Task: estimate the HSE06-D3(BJ)//r²SCAN+rVV10 result for dicarbonyl(methylcyclopentadienyl)(nitrosyl)molybdenum adsorbed on a full inhibitor layer of acetic acid (bound by AcOH + OH* → C2H3O2* + H2O; 3.4 per nm²), less one molecule per cell, on a-SiO2 with an OH site density of 4.1 sites/nm² (1.45 nm² supercell) (remark: not checked against measurements; one patch of a glass that a learned potential made; the slab has a lower form).
Answer: adsorption energy for molecular (undissociated) adsorption, negative if favourable -0.78 eV

Task: estimate the rev-vdW-DF2//r²SCAN+rVV10 result for trimethylindium adsorbed on a full inhibitor layer of aniline (bound by aniline + OH* → C6H6N* + H2O; 4.2 per nm²), less one molecule per cell, on a-HfO2 with an OH site density of 6.7 sites/nm² (1.19 nm² supercell) (remark: not checked against measurements; one patch of a glass that a learned potential made).
Answer: adsorption energy for molecular (undissociated) adsorption, negative if favourable -0.62 eV

Q: What does rev-vdW-DF2//r²SCAN+rVV10 give for dicobalt hexacarbonyl tert-butylacetylene adsorbed on a full inhibitor layer of butanethiol (bound by BuSH → C4H9S* + ½ H2; 5.6 per nm²) on clean (100)-oriented TiN surface (1.78 nm² supercell) (remark: not checked against measurements; its electronic state is in doubt; the reference layer relaxed to a lower form)?
A: The adsorption energy for molecular (undissociated) adsorption, negative if favourable is -0.51 eV.

Task: estimate the RPBE//r²SCAN+rVV10 result for tris(acetylacetonato)ruthenium adsorbed on bare Cu(111) (1.48 nm² cell) (remark: not checked against measurements; a lower, reacted state exists).
Answer: adsorption energy for molecular (undissociated) adsorption, negative if favourable 2.64 eV

Q: What does r²SCAN+rVV10 give for bis(acetylacetonato)dioxomolybdenum adsorbed on a full inhibitor layer of acetic acid (bound by AcOH → C2H3O2* + ½ H2; 7.4 per nm²), less one molecule per cell, on clean (110) surface of tungsten (1.48 nm² supercell) (remark: not checked against measurements)?
A: The adsorption energy for molecular (undissociated) adsorption, negative if favourable is -0.79 eV.

Q: What does rev-vdW-DF2//r²SCAN+rVV10 give for (2,4-dimethylpentadienyl)(ethylcyclopentadienyl)ruthenium adsorbed on a full inhibitor layer of ethanol (bound by EtOH → C2H5O* + ½ H2; 5.7 per nm²) on clean (0001) surface of ruthenium (1.57 nm² supercell) (remark: not checked against measurements)?
A: The adsorption energy for molecular (undissociated) adsorption, negative if favourable is -0.53 eV.

Task: estimate the HSE06-D3(BJ)//r²SCAN+rVV10 result for bis(cyclopentadienyl)ruthenium adsorbed on β-Si3N4(0001) with 6.0 Si-H/nm² and 6.0 NH/nm² (1.50 nm² supercell) (remark: not checked against measurements).
Answer: adsorption energy for molecular (undissociated) adsorption, negative if favourable -0.77 eV